Computed values

bare TiO<sub>2</sub>(110) (rutile), recoil ejection of Ti from the surface, Ti bonded to 5 O atoms of the slab and 1.44 Å lower than the highest atom, initial velocity along the outward normal, 1.15 nm² supercell, T = 0 K
functional: r²SCAN
mean length of its Ti–O bonds with the surface prior to the kick: 1.91 Å
Bader effective charge of the struck titanium atom before momentum transfer: 2.24 e
average Bader charge on the bonded O neighbours prior to recoil: -1.16 e